amorphous form of InGaZnO4, In atom (with a share of the trapped electrons; neighbours O at 2.14, 2.18, 2.30 and 2.32 Å; nearest metal Ga at 2.61 Å; 1.52 Å from the defect) at an O vacancy holding one H (charge -1; as H on metal; the missing O was bonded to 1 In, 1 Ga and 1 Zn; nearest metals In at 1.5 Å, Ga at 1.6 Å, Ga at 2.6 Å, Ga at 3.5 Å and Ga at 3.6 Å) | r2SCAN ΔSCF (remark: not checked against measurements; a learned potential made the glass; the structure isn't a minimum in HSE06; metals trap two of the electrons, and in HSE06 such forms are almost never as stable as charge +1; without the cell's charged background, about 0.2 eV higher per unit of positive charge) | core-level In 3d binding-energy shift (relative to its element's mean in the defect-free film) -0.48 eV